Computed values

## zinc manganese oxide (ZnMnO2) (P3m1), (11-20) face
r²SCAN results
ionization potential (IP): 4.62 eV